Calculated properties

crystal  space group  system  method  remark  calculated band gap [eV]  experimental value
Ag1 Al2 Cu3 Ni1  Cm  -  r²SCAN+rVV10  -  0.00  -
Al5 As2 N2 P1  Cm  -  LDA  -  0.58  -
MgPd5Te  P4/mmm  -  HSE06  -  0.00  -
Ga2C  P-3m1  -  HSE06  -  0.00  -
ethenetetracarbonitrile  P21/c  under an applied pressure of 0.5 GPa  r²SCAN+D3(BJ)  -  2.22  -
Al1 Ga3 N3 P1  Cm  -  BEEF-vdW  -  0.00  -
tetragonal SiS2  I-42d  -  DD-RSH-CAM  -  4.75  -
ordered Al0.75In0.25Se  Pm-3m  uniaxial strain ε = +0.8% along [110]  HSE06  -  0.00  -
B3P2N  P3m1  -  GW (G₀W₀@HSE06)  -  1.61  -
CaIn2Sn2  P-3m1  -  LDA  -  0.00  -
B3 magnesium selenide  -  +1.2% [001]/[110] shear strain  r2SCAN  -  3.30  unstrained MgSe (zincblende, F-43m): band gap 4.0 eV
IrRuO4  P-421m  2 + 2 superlattice  PBEsol+DMFT  -  0.00  -
Pb1 S1 Te3 Zn3  R3m  -  PBEsol  doubtful: the gap is so narrow that the bands may be crossed or inverted  0.05  -
Ba2 I1 O6 Tl1  R-3  -  evGW0@PBEsol  -  3.86  -
B2 C1 Cu2 La1  I4/mmm  constrained to the LaIr2B2C lattice  HSE06  -  0.00  -
F2 N2 Zn1  C2/m  under an applied pressure of 2 GPa  r²SCANh  -  6.80  -
Ge1 Ni1 Zr1  P4/nmm  -  rSCAN  -  0.00  -
Al3 Ti4  P6/mmm  +3% [1-100]/[0001] shear strain  HISS  -  0.00  -
PtSeTe  P-3m1  -  HSE06+D3(BJ)  -  0.00  -
Rh2Cu3  C2/m  -  HSE06  -  0.00  -
Al1 Li1 O4 Zn2  I-42m  -  HSE06  -  4.35  -
Ca2 Ni1 Pd1 Zn1  Imm2  under an applied pressure of 20 GPa  HSE06  -  0.00  -
germanium  Cmcm  -  rVV10  -  0.00  -
cuprite red copper oxide  -  -  HSE06  -  2.08  band gap 2.17 eV (cuprite)